First-principles data

With binary-encounter-Bethe (BEB) theory on G0W0 levels//ωB97X-D3(BJ), we obtain for gaseous Cu(acac)(PH3) (name: (acetylacetonato)(phosphine)copper) (remark: not checked against measurements) a total EI cross section (50 eV) of 23.0 Å², a total EI cross section (70 eV) of 24.8 Å², a total EI cross section (100 eV) of 24.7 Å², a total EI cross section (200 eV) of 20.8 Å², a total EI cross section (500 eV) of 13.0 Å² and a total EI cross section (1000 eV) of 8.15 Å².
Calculations on gaseous Nb(NMe2)2 (name: bis(dimethylamido)niobium) with binary-encounter-Bethe (BEB) theory on G0W0 levels//ωB97X-D3(BJ) (remark: not checked against measurements) yield a total EI cross section (50 eV) of 24.3 Å², a total EI cross section (70 eV) of 25.1 Å², a total EI cross section (100 eV) of 24.0 Å², a total EI cross section (200 eV) of 18.7 Å², a total EI cross section (500 eV) of 10.8 Å² and a total EI cross section (1000 eV) of 6.54 Å².
With binary-encounter-Bethe (BEB) theory on Hartree-Fock orbitals with an ωB97M-V threshold, we obtain for gaseous Ru(CO)2(tBu-dad) (name: dicarbonyl(1,4-di-tert-butyl-1,4-diazabutadiene)ruthenium) (remark: not checked against measurements; a ground state's spin is unsure) a total EI cross section (50 eV) of 35.3 Å², a total EI cross section (70 eV) of 38.2 Å², a total EI cross section (100 eV) of 37.9 Å², a total EI cross section (200 eV) of 30.9 Å², a total EI cross section (500 eV) of 18.5 Å² and a total EI cross section (1000 eV) of 11.3 Å².
Calculations on gaseous Pt(OH)(dmap) (name: (1-dimethylamino-2-propoxo)(hydroxo)platinum) with binary-encounter-Bethe (BEB) theory on Hartree-Fock orbitals with an ωB97M-V threshold (remark: not checked against measurements) yield a total EI cross section (50 eV) of 21.8 Å², a total EI cross section (70 eV) of 23.7 Å², a total EI cross section (100 eV) of 23.6 Å², a total EI cross section (200 eV) of 19.4 Å², a total EI cross section (500 eV) of 11.8 Å² and a total EI cross section (1000 eV) of 7.21 Å².
With binary-encounter-Bethe (BEB) theory on G0W0 levels//ωB97X-D3(BJ), we obtain for gaseous AlH2(OH2) (name: aquadihydridoaluminium) (remark: not checked against measurements) a total EI cross section (50 eV) of 7.26 Å², a total EI cross section (70 eV) of 7.21 Å², a total EI cross section (100 eV) of 6.69 Å², a total EI cross section (200 eV) of 5.01 Å², a total EI cross section (500 eV) of 2.84 Å² and a total EI cross section (1000 eV) of 1.70 Å².
Calculations on gaseous Cu(PF3) (name: (trifluorophosphine)copper) with binary-encounter-Bethe (BEB) theory on G0W0 levels//ωB97X-D3(BJ) (remark: not checked against measurements) yield a total EI cross section (50 eV) of 9.06 Å², a total EI cross section (70 eV) of 10.1 Å², a total EI cross section (100 eV) of 10.5 Å², a total EI cross section (200 eV) of 9.53 Å², a total EI cross section (500 eV) of 6.51 Å² and a total EI cross section (1000 eV) of 4.25 Å².
Calculations on gaseous MoCp2Me2 (name: bis(cyclopentadienyl)dimethylmolybdenum) with binary-encounter-Bethe (BEB) theory on G0W0 levels//ωB97X-D3(BJ) (remark: not checked against measurements) yield a total EI cross section (50 eV) of 38.0 Å², a total EI cross section (70 eV) of 39.3 Å², a total EI cross section (100 eV) of 37.6 Å², a total EI cross section (200 eV) of 29.3 Å², a total EI cross section (500 eV) of 16.9 Å² and a total EI cross section (1000 eV) of 10.2 Å².
With binary-encounter-Bethe (BEB) theory on G0W0 levels//ωB97X-D3(BJ), we obtain for gaseous Nb(NtBu)(OH) (name: (tert-butylimido)(hydroxo)niobium) (remark: not checked against measurements; a ground state's spin is unsure) a total EI cross section (50 eV) of 21.7 Å², a total EI cross section (70 eV) of 22.7 Å², a total EI cross section (100 eV) of 22.0 Å², a total EI cross section (200 eV) of 17.3 Å², a total EI cross section (500 eV) of 10.2 Å² and a total EI cross section (1000 eV) of 6.15 Å².
Calculations on gaseous Ni(dmae)2 (name: bis(2-dimethylaminoethoxo)nickel) with binary-encounter-Bethe (BEB) theory on Hartree-Fock orbitals with an ωB97M-V threshold (remark: not checked against measurements) yield a total EI cross section (50 eV) of 26.2 Å², a total EI cross section (70 eV) of 29.1 Å², a total EI cross section (100 eV) of 29.5 Å², a total EI cross section (200 eV) of 25.1 Å², a total EI cross section (500 eV) of 15.6 Å² and a total EI cross section (1000 eV) of 9.67 Å².
Calculations on gaseous Ru(CO)(tBu-dad) (name: carbonyl(1,4-di-tert-butyl-1,4-diazabutadiene)ruthenium) with binary-encounter-Bethe (BEB) theory on G0W0 levels//ωB97X-D3(BJ) (remark: not checked against measurements; a ground state's spin is unsure) yield a total EI cross section (50 eV) of 42.2 Å², a total EI cross section (70 eV) of 44.4 Å², a total EI cross section (100 eV) of 43.1 Å², a total EI cross section (200 eV) of 34.2 Å², a total EI cross section (500 eV) of 20.1 Å² and a total EI cross section (1000 eV) of 12.2 Å².
With binary-encounter-Bethe (BEB) theory on G0W0 levels//ωB97X-D3(BJ), we obtain for gaseous YCp (name: (cyclopentadienyl)yttrium) (remark: not checked against measurements; a ground state's spin is unsure) a total EI cross section (50 eV) of 18.5 Å², a total EI cross section (70 eV) of 18.5 Å², a total EI cross section (100 eV) of 17.3 Å², a total EI cross section (200 eV) of 13.1 Å², a total EI cross section (500 eV) of 7.47 Å² and a total EI cross section (1000 eV) of 4.48 Å².
Calculations on gaseous Pt(OH)(Me-amd) (name: (N,N'-dimethylacetamidinato)(hydroxo)platinum) with binary-encounter-Bethe (BEB) theory on Hartree-Fock orbitals with an ωB97M-V threshold (remark: not checked against measurements) yield a total EI cross section (50 eV) of 19.8 Å², a total EI cross section (70 eV) of 21.3 Å², a total EI cross section (100 eV) of 21.2 Å², a total EI cross section (200 eV) of 17.3 Å², a total EI cross section (500 eV) of 10.4 Å² and a total EI cross section (1000 eV) of 6.40 Å².